Task: estimate the r²SCAN result for BN (boron nitride) in F-43m (+2.4% uniaxial strain parallel to [001]).
Answer: minimum optical phonon frequency ω_min at the Γ point (imaginary modes negative) 1009 1/cm

Task: estimate the HSE06 result for Nb2CuC in R-3m (on the lattice of Nb2AuC).
Answer: minimum optical phonon frequency ω_min at the Γ point (imaginary modes negative) 88.15 1/cm

Q: What does r²SCAN give for AcAg2BS4 in I222 (-2.4% uniaxial strain parallel to [100])?
A: The longest Ag bond length in the first coordination shell is 2.566 Å and the mean transverse normal strain is 0.906 %.

Q: What does HSE06 give for TiAgSn in P6_3/mmc?
A: The DOS near E_F (about ±0.2 eV) is 0.558 states/eV per atom.

Q: What does HSE06 give for OsPdSb in F-43m?
A: The minimum optical phonon frequency ω_min at the Γ point (imaginary modes negative) is 176.3 1/cm.

Task: estimate the PBEsol result for Sc6Sn2C in Fm-3m (remark: without LO-TO splitting).
Answer: highest phonon wavenumber at q = 0 (without LO–TO splitting) 525 1/cm

Q: What does GFN1-xTB (tight binding) give for W2Mo2S7Se in P3m1 (remark: doubtful: it relaxed to a cell whose proportions differ from the given one's by over 8%)?
A: The hole effective mass m_h* harmonically averaged over directions is 0.789 mₑ, the Hill-averaged shear modulus G_H is 30.71 GPa, the E_VRH is 78.28 GPa, the elastic constant C11 is 175.1 GPa and the elastic constant C12 is 38.35 GPa.

Task: estimate the AM05 result for ScMnPt2 in I4/mmm (remark: doubtful: it includes the strain energy of another functional's geometry).
Answer: E_f -0.7 eV atom⁻¹

Task: estimate the r2SCAN+rVV10 result for CrSe2 (chromium diselenide) in R-3m.
Answer: volume per atom 21 Å3/atom

Task: estimate the r²SCAN result for Sr2CuGa in R3m.
Answer: volume per atom 34 Å3/atom

Task: estimate the LDA result for Ir3Ga2Al in P4/mmm ((001)-plane biaxial strain: +1.5%).
Answer: volume per atom 14 Å3/atom

Task: estimate the PET-OMat-S (machine-learned potential) result for Mg2AgAu4 in I4/mmm.
Answer: E_f -0.4 eV atom⁻¹

Q: What does optB86b-vdW give for TaZr2 in I4/mmm?
A: The E_f is 0.2 eV atom⁻¹.

Task: estimate the r²SCAN result for SnGe in P3m1.
Answer: minimum optical phonon frequency ω_min at the Γ point (imaginary modes negative) 37.88 1/cm

Q: What does PET-OMat-S (machine-learned potential) give for LiHfIrGe in F-43m?
A: The polycrystalline longitudinal sound velocity is 4.473 km/s, the transverse sound velocity v_t of the polycrystalline aggregate is 2.365 km/s and the elastic Debye temperature θ_D is 317.2 K.

Task: estimate the HSE06 result for CdZn3O4 in R3m (ε_biax = -2.4% in the (11-20) plane, all other strains zero) (remark: doubtful: two programs disagree under PBEsol).
Answer: E(ε) − E(0) 14.63 meV atom⁻¹